DFT results

Calculations on substitutional Pb on the Ca site (Pb_Ca) in TlCa3N (Pm-3m) (1 in every 24 substituted) with HSE (remark: doubtful) yield a ΔE_sub of 1.1 eV.

Calculations on substitutional Cd on the Sc site (Cd_Sc) in strontium scandate (Fd-3m) (1 in every 8 substituted) with optB88-vdW (remark: doubtful: it includes the strain energy of another functional's geometry) yield a ΔE_sub of 8.0 eV.

Calculations on Zn substituting for Ga in chalcopyrite AgGaSe2 (I-42d) (1 in 10) with r²SCAN yield a ΔE_sub of 0.7 eV.

With vdW-DF-C09, we obtain for Br substituting for S (3-fold site) in Mo3S4 (R-3) (1 in 16) (remark: doubtful: it includes the strain energy of another functional's geometry) a ΔE_sub of -0.3 eV.

With OFR2, we obtain for substitutional Sr on the Y site (Sr_Y) in Rh3ZrY2 (P-3m1) (1 in every 12 substituted) (remark: doubtful: it includes the strain energy of another functional's geometry) a ΔE_sub of 1.6 eV.

With r²SCAN, we obtain for substitutional Sn on the Cd site (Sn_Cd) in CdBa2 (I4/mmm) (1 in every 9 substituted) a ΔE_sub of -1.1 eV.

With optPBE-vdW, we obtain for Br substituting for O (site 5 of 5) in BaIrO3 (C2/c) (1 in 18) (remark: doubtful: it includes the strain energy of another functional's geometry) a ΔE_sub of 2.7 eV.

With r²SCAN, we obtain for substitutional Mo on the Al site (Mo_Al) (next to 8 Al and 3 Mn) in rhombohedral Al8Mn5 (1 in every 16 substituted) a ΔE_sub of -0.1 eV.

Calculations on substitutional Cu on the Au site (Cu_Au) in SnAg2Au (I-4m2) (1 in every 8 substituted) with r²SCAN yield a ΔE_sub of 0.6 eV.

Calculations on substitutional Ge on the As site (Ge_As) (site 1 of 3) in ordered Ga0.8Al0.2As (I-4m2) (1 in every 15 substituted) with PBEsol+D3(BJ) (remark: doubtful: it includes the strain energy of another functional's geometry) yield a ΔE_sub of 1.5 eV.

Calculations on substitutional Fe on the Cr site (Fe_Cr) in InAu6Cr (P4/mmm) (1 in every 4 substituted) with HSE (remark: not the ground state; doubtful: the run may have ended in a false, metastable or unconverged electronic or spin state) yield a ΔE_sub of 0.5 eV.

Calculations on substitutional Au on the Rh site (Au_Rh) in Rh4TiMg3 (P4/mmm) (1 in every 16 substituted) with GGA-PBEsol yield a ΔE_sub of -0.2 eV.

With vdW-DF-cx, we obtain for Co substituting for Al in LiAlTe2 (I-42d) (1 in 10) (remark: doubtful: it includes the strain energy of another functional's geometry) a ΔE_sub of 3.0 eV.

Calculations on substitutional Mg on the Ti site (Mg_Ti) in ilmenite-type zinc metatitanate (1 in every 8 substituted) with r²SCAN+D3(BJ) yield a ΔE_sub of 6.5 eV.

With PET-OMat-S (machine-learned potential), we obtain for substitutional Au on the Pd site (Au_Pd) in Pd2Ca2Sr (P4/mbm) (1 in every 12 substituted) a ΔE_sub of -0.4 eV.

Calculations on substitutional Sb on the Se site (Sb_Se) in cadmium selenide (Fm-3m) (1 in every 27 substituted) with r²SCAN+D3(BJ) (remark: doubtful) yield a ΔE_sub of 2.3 eV.